Calculated properties

With GGA-PBEsol, we obtain for tetragonal (P42/nmc) Hf0.5Zr0.5O2 with La on 9.38% of the cation sites and P on 9.38% of the cation sites (stress-free, one quasi-random Hf13Zr13La3P3O64 cell) (remark: the same calculation in r2SCAN+rVV10 missed its lab check; the tetragonal cell is distorted, and is tetragonal only on average) an energy relative to the monoclinic phase of -120.3 meV per formula unit.
With PBEsol with a finer k-mesh on r2SCAN+rVV10 geometries, we obtain for (001)-oriented polar orthorhombic Hf<sub>0.5</sub>Zr<sub>0.5</sub>O<sub>2</sub> (space group Pca2_1) between short-circuited (111)-oriented vanadium electrodes (8 cation layers thick, ordered alloy, bcc V strained to match the film, abrupt interfaces, single domain, polarization referenced to cubic fluorite) (remark: the same calculation in HSE06 missed its lab check; an electrode reconstructed) an electron barrier (interface that the polarization points away from) of 0.87 eV, an electron barrier (interface that the polarization points toward) of 1.08 eV, a hole barrier (interface that the polarization points away from) of 3.16 eV and a hole barrier (interface that the polarization points toward) of 2.96 eV.
With DD-PBE0 on HSE06 geometries, we obtain for Fe on Ga's site next to interstitial N in wurtzite GaN (P63mc) (charge -1, spin 3/2, about Cs symmetry, nucleus: Ga with 4 N at 1.91 to 1.98 Å, 3.24 Å from the atom with the most spin, mean of 2 alike) a quadrupole coupling eQVzz/h of ⁶⁹Ga of -13.2 MHz and a net spin on the atom (in its Voronoi cell) of 0.005 electrons.
With HSE06, we obtain for Cd on Si's site in 4H-SiC (P63mc) (4H polytype, charge -1, spin 1/2, on the hexagonal site of Si, about C1 symmetry, nucleus: C with 3 Si at 1.81 to 1.84 Å and 1 Cd at 2.15 Å, 3.5 Å from the atom with the most spin) an isotropic ¹³C hyperfine coupling a of 14.8 MHz, an axial ¹³C hyperfine coupling b (A∥ = a + 2b) of 15.5 MHz, a net spin on the atom (in its Voronoi cell) of 0.152 electrons, a net s spin on the atom (in its PAW sphere) of 0.005 electrons and a net p spin on the atom (in its PAW sphere) of 0.086 electrons.
With r2SCAN+rVV10 on rev-vdW-DF2 geometries, we obtain for an ordered monolayer of the carboxylic acid C12H24O2 (R-COOH → RCOO* + H*, R = undecyl, H* on a surface anion) on clean alpha-Al<sub>2</sub>O<sub>3</sub> (0001) (coverage 2.56 molecules nm⁻², 1 per surface cell) (remark: this kind of calculation missed its lab check; such changes were mostly too negative) a change in work function on coating (the step in the vacuum level, with no band bending) of -0.89 eV.
With HSE06, we obtain for interstitial O in amorphous In-Ga oxide (In:Ga = 1:1) (remark: a learned potential made the glass; not checked against measurements; it may sooner change its charge at some sites; a lower hop is often missed) a standard deviation over sites of the lowest single-hop barrier (charge -2, the spare oxide ion moves on) of 0.32 eV.
With r2SCAN+rVV10, we obtain for the band of the rock of CH3 bonded to Si (mixed with the motion of the slab's own bonds; the 3rd highest in wavenumber of 3 such; one mode per cell) at the reacting site before the step O-SiMe3* + AlCl3 → O-AlCl2* + SiMe3Cl (earlier: SiMe3(NMe2) binds at O-H and loses NMe2 as HNMe2) on α-cristobalite SiO2(101) with 4.9 single silanols per nm² (1.6 nm² cell) (remark: not checked against measurements; less sure, as it couples to atoms that were held) an infrared intensity (per cell, field normal to the surface) of 0.4 km/mol.
With LAK on r2SCAN geometries, we obtain for an O atom (bonded to 2 In and 2 Zn; 3.23 Å from the defect) at an O vacancy (charge +2; the missing O was bonded to 2 In and 2 Zn; nearest metals Zn at 2.1 Å, Zn at 2.5 Å, In at 2.5 Å, Zn at 2.9 Å and In at 2.9 Å) in amorphous InZnO_x (In/Zn = 1/3) (remark: such values missed their lab check; a learned potential made the glass; includes a lasting rearrangement of the glass) a quadrupole coupling C_Q of ¹⁷O of 1.25 MHz.
Calculations on ferroelectric orthorhombic (Pca2_1) ZrO<sub>2</sub>(111) sandwiched between short-circuited V(111) electrodes (6 cation layers thick, bcc V strained to match the film, single domain with abrupt interfaces, polarization relative to cubic fluorite) with PBEsol on r2SCAN+rVV10 geometries (remark: the same calculation in r2SCAN+rVV10 missed its lab check; an electrode reconstructed; includes any change in the interface's bonding) yield a change in the electron barrier on polarization switching (pointing away from the electrode minus toward it) of -0.13 eV.
With PBE0-D3(BJ)/SMD//B3LYP-D4 with no outer waters, we obtain for the aqueous conversion of [Zr(C3H7NO2)(OH)4(H2O)] (distorted octahedral, singlet, ligand bound by 1 carboxyl O, protonated at amine N) to [Zr(C3H6NO2)(OH)3(H2O)2] (capped octahedral, singlet, ligand bound by 1 amine N and 1 carboxyl O) (balanced by liquid water; ligand, in any protonation state: β-alaninate) (remark: not checked against measurements) a standard Gibbs energy change at 25 °C of 19.9 kJ/mol.
With rev-vdW-DF2, we obtain for the reaction Hf(MeCp)2(NH)* → Hf(MeCp)2N* + H* on Hf/N-terminated HfN(100) (remark: this method missed its lab check; an adsorbate's ring lies on the surface, and has nearly left its metal) an activation barrier from the adsorbed reactant of 1.77 eV.
With CCSD(T)//ωB97X-D3(BJ), we obtain for the gas-phase dissociative ionization e⁻ + SbMe2(tBu) → SbMe2 + tBu⁺ + 2 e⁻ (remark: not checked against measurements) a thermochemical threshold energy at 0 K of 9.02 eV.